Simulation summary

theta-Al2O3, Ti-on-Al substitution, 4i Wyckoff site with reduced coordinates (0.34, 0, 0.18) by r2SCAN with HSE06 band edges → N_unpaired (q = +1) 0.00, N_unpaired (q = 0) 1, N_unpaired (q = -1) 2
SbO2F in Cc, O vacancy, site at 0.07 0.08 0.75, multiplicity 4, Wyckoff letter a by HSE06 (remark: further charges may be stable) → (2+/0) defect level above the top of the valence band 2.04 eV, (2+/0) defect level below the bottom of the conduction band 1.19 eV
SnSbSe4 in P2/m by r2SCAN+rVV10 → layer thickness between outermost atomic planes 3.24 Å, stacking period per layer in the parent crystal 6.25 Å, closest interlayer contact distance 3.67 Å
cobalt gallium fluoride (CoGa2F9) in C2/m, (110) surface, terminated by half a layer of F, with GaF beneath, from the bulk band edges by r2SCAN+U → conduction band minimum below the vacuum level 8.6 eV